Calculated properties

hydroxylated monoclinic ZrO$_2$(001) with 7.5 bridging OH/nm², reaction O-H* + Ta(NtBu)(NEt2)3 → O-Ta(NtBu)(NEt2)2* + HNEt2 (first ligand exchange), in-plane supercell area 1.07 nm² by r²SCAN+rVV10 -> ΔZPE_ads before reaction -0.01 eV, zero-point correction to ΔE$_{rxn}$, from the separated reactants to the separated products -0.01 eV
hydroxylated hexagonal La2O3(0001), with 10.0 OH per nm², reaction O-AlMeCl* + H2O → O-AlCl(OH)* + CH4 (co-reactant's ligand exchange; following O-H* + AlMe2Cl → O-AlMeCl* + CH4; the grafted Al is bonded to one O and one OH of the surface), 1.20 nm² cell by r²SCAN+rVV10 -> ΔZPE_ads before reaction 0.08 eV, zero-point correction to ΔE$_{rxn}$, from the separated reactants to the separated products 0.05 eV
OH-terminated α-cristobalite SiO$_2$(101) with 4.9 OH nm⁻² as single silanols, reaction O-AlEt2* + N2H4 → O-AlEt(NHNH2)* + C2H6 (co-reactant's ligand exchange; following O-H* + AlEt3 → O-AlEt2* + C2H6; the grafted Al is bonded to one O and one OH of the surface), A$_{cell}$ = 1.63 nm² by r²SCAN+rVV10 (remark: includes a rearrangement of the surface) -> ZPE correction to E$_{ads}$ (before reaction) 0.06 eV
ScF3(100) at its fivefold site, ligand transfer F* + Al(CH3)3 → CH3* + AlF(CH3)2, which hands CH3 to a top Sc atom (originally bonded to 5 F), 1.62 nm² cell by r²SCAN+rVV10 -> zero-point energy correction to the pre-reaction adsorption energy 0.05 eV, change in zero-point energy from the separated reactants to the separated products -0.02 eV
Cl/NH-terminated β-Si$_3$N$_4$(0001) (6.0 Cl/nm², 6.0 NH/nm²), etch step (*N)2SiCl2 + HCl(g) → (*N)SiCl3 + *NH (HCl breaking the Si-N back bond; once the site has reacted with 1 HCl; the site also has a dative bond to *NH2), A$_{cell}$ = 1.50 nm² by r²SCAN+rVV10 -> ZPE correction to E$_{ads}$ (before reaction) 0 eV
hydroxylated α-Al$_2$O$_3$(0001) surface bearing 15.3 bridging OH per nm², reaction O-H* + Al2Cl6 → O-Al2Cl5* + HCl (first ligand exchange), A$_{cell}$ = 1.37 nm² by r²SCAN+rVV10 (remark: a bond of the adsorbed molecule has already changed) -> ZPE correction to E$_{ads}$ (before reaction) 0.05 eV